Simulation summary

HgTiO3 (#148)
functional: r2SCAN+rVV10
ρ: 8.06 g/cc
E_coh per atom: 5.00 eV atom⁻¹

NbO2 (#12)
functional: r2SCAN+rVV10
heat of formation: -2.85 eV atom⁻¹
measured: NbO2 (deformed rutile, I41/a): formation enthalpy -190.4 kcal/mol (298.15 K, third-law analysis of data at 1673-1823 K, H2 reduction equilibrium)

Rh2MoO6 (#136)
functional: r2SCAN+U
magnetic moment per atom: 0.00 μ_B/atom

Ni8Pt (#139)
functional: DFT (r2SCAN)
heat of formation: -0.03 eV atom⁻¹